formula & space group & case & method & remark & result \\
\hline
single He atom interacting with a perfect free-standing monolayer of 1H-WS2 & - & at the equilibrium physisorption geometry & HSE06-D3(BJ) on r2SCAN+rVV10 geometries & - & calculated band gap at Γ for a periodic sheet of 81 atoms 2.32 eV \\
β-ZrF4(-111) & - & reaction Zr* + F* + Ga(NMe2)3(g) → Zr(NMe2)* + GaF(NMe2)2(g) at a top Zr atom (originally bonded to 6 F), 1.80 nm² cell & HSE06-D3(BJ)//r2SCAN+rVV10 & not checked against measurements & ΔE_uptake of the ligand 0.05 eV \\
amorphous Al2O3 with 7.2 OH per nm² & - & full inhibitor layer of methanethiol (bound by MeSH + OH* → CH3S* + H2O), 1.11 nm² cell, 4.5 molecules per nm² & r2SCAN+rVV10 & one patch of a glass that a learned potential made; the full layer is unfavourable at 200 °C and 100 Pa; the slab has a lower form & mean S–Al bond distance between adsorbate and surface 2.33 angstrom; average Bader partial charge of the largest surface-bound fragment of a molecule -0.78 e; shift in the slab cell's dipole moment on inhibitor coverage, relative to the uninhibited surface (positive end towards vacuum counted as positive) -0.19 e Å \\
clean (110)-oriented NiAl surface & - & O atom (bonded to C and Ti) of intact adsorbed Ti(OMe)4, adsorption density 1.08 nm⁻² & r2SCAN ΔSCF on r2SCAN+rVV10 geometries & not checked against measurements & core-level O 1s binding-energy shift (relative to O bonded to C and Ti in gaseous Ti(OMe)4, after adding the adsorbate-free surface's work function) -0.80 eV; initial-state part of the O 1s shift (relative to O bonded to C and Ti in gaseous Ti(OMe)4, after adding the adsorbate-free surface's work function) 1.36 eV; final-state (screening) part of the O 1s shift (relative to O bonded to C and Ti in gaseous Ti(OMe)4, after adding the adsorbate-free surface's work function) -2.16 eV \\
non-crystalline In–Ga–Zn oxide with [In]:[Ga]:[Zn] = 3:1:1 & - & O atom (bonded to 2 Ga and 1 Zn; 3.33 Å from the defect) at an O vacancy (charge +2; the missing O was bonded to 2 In and 1 Ga; nearest metals Ga at 1.9 Å, In at 2.2 Å, In at 2.2 Å, In at 3.4 Å and In at 3.8 Å) & r²SCAN & not checked against measurements; a learned potential made the glass; includes a lasting rearrangement of the glass; without the cell's charged background, about 0.2 eV higher per unit of positive charge; with the core hole its sign may differ & O 1s BE shift (initial state only) vs. mean O BE of the defect-free film 0.32 eV; initial-state O 1s core-level binding energy shift relative to the same atom in the defect-free structure -0.42 eV \\
Mo(110) (clean surface) & - & C atom (in C12H11Mo; bonded to H and 2 C, and to 2 Mo of the surface) of reacted Mo(C6H6)2 (split into C12H11Mo (on Mo) and H (on Mo)), adsorption density 0.89 nm⁻² & PBEsol ΔSCF on r2SCAN+rVV10 geometries & its lab check passed, but had no case like this; other products may be lower & Fermi-referenced C 1s XPS binding energy calibrated to a single measured peak 284.57 eV \\
Si(100)-(2×1), with one H on each dimer atom & - & etch step (*Si)2(*SiH)GeF + HF(g) → (*Si)(*SiH)GeF2 + *SiH (HF breaking the Ge-Si back bond; Ge in place of the reacting Si atom), 1.18 nm² cell & transition-state theory on rev-vdW-DF2//r2SCAN+rVV10 & r2SCAN+rVV10 missed its lab check on barriers & lg(r/s⁻¹) per free surface site at 25 °C, starting from the gas at a pressure of 1 Torr -16.9; lg(r/s⁻¹) per free surface site at 250 °C, starting from the gas at a pressure of 1 Torr -8.3; lg(r/s⁻¹) per free surface site at 600 °C, starting from the gas at a pressure of 1 Torr -3.7; log10 of the rate constant (s⁻¹) from the adsorbed state at 25 °C -15.0; log10 of the rate constant (s⁻¹) from the adsorbed state at 250 °C -3.1; log10 of the rate constant (s⁻¹) from the adsorbed state at 600 °C 3.2 \\
ClF3 adsorbed on bare Co(0001) & - & coverage 1.19 per nm², reacted: split into Cl (on Co) and 3 × F (on Co), 3 Cl-F bonds opened & vdW-DF2 & - & shortest Cl-Co bond length between adsorbate and surface 2.37 angstrom \\
Ir (iridium) & Fm-3m, no. 225 & freestanding 1.11-nm-thick (111)-oriented thin film, 5 atomic layers thick, top surface covered by an ordered nitrogen overlayer at 7.8 atoms nm⁻², T = 300 K, current ∥ [10-1] & RPBE on rescaled r2SCAN geometries & not checked against measurements & ballistic conductance per unit width 20.7 G₀/nm; specific ballistic conductance Gb/A 1.43 ×10¹⁵ S/m²; specific ballistic conductance (G/A) divided by its bulk value 0.716; bulk-normalized conductivity (CRTA, same τ as bulk) 0.467; ballistic conductance relative to the clean film along the same crystal direction 0.796 \\
CH2NCH2 on tetragonal WSi2(112) with Si termination & - & - & optB88-vdW//rev-vdW-DF2 & the same calculation in rev-vdW-DF2 missed its lab check & E_f [CH4(g)/NH3(g)/H2(g) reference] 1.36 eV \\
reaction RuO(PhEt)* → Ru(PhEt)* + O* on Ru(10-11) & - & PhEt: ethylbenzene & harmonic transition-state theory on RPBE//rev-vdW-DF2 & - & log10 of the forward rate coefficient in s⁻¹ at 200 °C 13.0; log10 of the forward rate coefficient in s⁻¹ at 300 °C 13.1; log10 of the forward rate coefficient in s⁻¹ at 400 °C 13.1; log10(k_rev/s⁻¹) at 300 °C, per site at unit coverages 4.7 \\
Al3Sc (scandium trialuminide) & Pm-3m, no. 221 & randomly located carbon interstitial defects (C_i), 2.9 defects per 100 lattice sites & LDA on PBEsol geometries & - & density of states at the Fermi level 0.34 states/(eV atom) \\
copper atom replacing tungsten in a free-standing 2H-WSe2 monolayer & - & - & HSE & such sites, shapes and spins missed their lab check & d(Cu–Se) to the nearest neighbour at q = +1 2.48 angstrom; Bader charge on Cu (q = +1) 0.47 e; total spin magnetization for charge state 0 5 μB; d(Cu–Se) to the nearest neighbour at q = 0 2.52 angstrom; Bader charge on Cu (q = 0) 0.51 e; total spin magnetization for charge state -1 4 μB \\
reaction HMe-amd* → Me-amd* + H* on Cu(111) & - & HMe-amd: N,N'-dimethylacetamidine, Me-amd: N,N'-dimethylacetamidinate & rev-vdW-DF2 & not checked against measurements & surface reaction energy ΔE, each adsorbate in its own cell 0.02 eV \\
H2 adsorbed on Si-terminated MnP-type RhSi(011) (axes b < a < c) & - & - & detailed balance with unit sticking on rev-vdW-DF2 & this method missed its lab check on binding energies & log10 of the desorption rate constant in s⁻¹ at 200 °C 11.7; log10 of the desorption rate constant in s⁻¹ at 300 °C 11.7; log10 of the desorption rate constant in s⁻¹ at 400 °C 11.6 \\
palladium adatom on silver (111) & - & - & RPBE & the same calculation in r2SCAN+rVV10 missed its lab check on metal adatoms & energy change on adsorbing an isolated atom on the surface (negative if bound) -2.070 eV \\
dissociative ionization of gaseous RhCl2Br into RhCl2 + Br⁺ + 2 e⁻ by electron impact & - & - & ωB97M-V//ωB97X-D3(BJ) & not checked against measurements; a ground state's spin is unsure & thermodynamic threshold energy at 0 K 13.13 eV \\
W(110) with Zr in a quarter of its top layer & - & - & r2SCAN+rVV10 & the added element's arrangement is assumed & d-band center εd (top-layer W, vs. EF) 0.19 eV; d-band center εd (top-layer Zr, vs. EF) 1.60 eV \\
amorphous SiO2 with 4.1 OH/nm² & - & band of the Si-O stretch of O bonded to Mo and Si (mixed with the symmetric Mo-O stretch of O bonded to Mo and Si; one mode per cell) at the reacting site after the step O-H* + O-MoCl4* → (O)2MoCl3* + HCl (earlier: MoCl5 binds at O-H and loses Cl as HCl), 1.5 nm² supercell & rev-vdW-DF2 & such values missed their lab check in r2SCAN+rVV10; one small patch, and a learned potential made the glass; the product may have lower forms & harmonic frequency 1020 cm⁻¹ \\
clean (110)-oriented RuAl surface & - & Al atom (bonded to O and 2 C, and to 2 Ru of the surface) of intact adsorbed AlMe2(OiPr), adsorption density 1.00 nm⁻² & r2SCAN ΔSCF on r2SCAN+rVV10 geometries & its lab check passed, but had no case like this; its calibration, in a metal, may not carry over; at best metastable, as a reacted form is lower & Fermi-referenced Al 2p3/2 XPS binding energy calibrated to a single measured peak 72.71 eV \\
Ru in place of Al at the RuAl(110) / TiN(111) (Ti-terminated) coincidence interface & - & Γ = 1/1.64 nm⁻² (antisite atoms), 13:21 surface-cell registry, azimuthal rotation 11.3°, TiN strained 1.7% and -1.2% & RPBE & not checked against measurements; an idealized interface, with no sites tried inside the TiN & impurity segregation energy at the most favourable site with respect to a substitutional lattice site in bulk RuAl (negative = exothermic) -0.61 eV \\
wurtzite ZnO & P63mc & vacancy of O next to a vacancy of Zn, in its lowest form at each charge & HSEsol & not checked against measurements & defect relaxation volume for q = 0 8.0 Å³; slope of the defect formation energy versus biaxial strain in the (001) plane (tensile positive) for charge state 0 -97 meV/%; ∂E_form/∂ε for [100] uniaxial loading with free lateral relaxation, tensile strain positive, charge 0 -27 meV/% \\
β-Ni3Sb & Fm-3m & r2SCAN structure & r2SCAN + SOC & the lattice has imaginary phonons at 295 K in one or more functionals & Sharvin conductance per unit area through the (001) plane 1.13 ×10¹⁵ S/m²; Sharvin conductance per unit area through the (110) plane 1.08 ×10¹⁵ S/m²; Sharvin conductance per unit area through the (111) plane 1.10 ×10¹⁵ S/m² \\
amorphous In-Zn oxide (In:Zn = 1:2) & - & Zn atom (bonded to 5 O; 3.81 Å from the defect) at an O vacancy (charge +2; the missing O was bonded to 3 In and 2 Zn; nearest metals Zn at 2.2 Å, In at 2.4 Å, In at 2.4 Å, Zn at 2.4 Å and In at 2.6 Å) & r²SCAN & not checked against measurements; a learned potential made the glass; without the cell's charged background, about 0.2 eV higher per unit of positive charge; with the core hole its sign may differ & Zn 1s BE shift (initial state only) vs. mean Zn BE of the defect-free film -0.07 eV; initial-state Zn 1s core-level binding energy shift relative to the same atom in the defect-free structure 0.35 eV \\